Computed values

compound; case; functional; remark; result
a free-standing (101) film of 5 cation layers cut from tetragonal (P42/nmc) Hf0.5Zr0.5O2; indexed on a 3.6 × 3.6 × 5.2 Å cell, Hf and Zr in alternate planes, with 4 H2O taken up on each face per 45 Å² cell; one-shot HSE06 on r²SCAN+rVV10 orbitals and geometries; "this method missed its lab check; it may have no barrier to the lower form; sensitive to the arrangement of H; only metastable; the k-mesh can miss a band edge"; "ionization energy from the bulk VBM at the surface with the higher vacuum level 6.50 eV; ionization energy from the bulk VBM at the surface with the lower vacuum level 6.47 eV"
free-standing HfO2 slab (parent phase: monoclinic P21/c, orientation: (001), cation layers: 6); after adsorption of 4 H2O per 26 Å² on each of the two surfaces; one-shot HSE06 on r²SCAN+rVV10 orbitals and geometries; "this method missed its lab check; some molecules are loosely bound and turn easily; sensitive to the arrangement of H; the k-mesh can miss a band edge"; ionisation energy I from bulk E_v (mean of top and bottom faces) 7.47 eV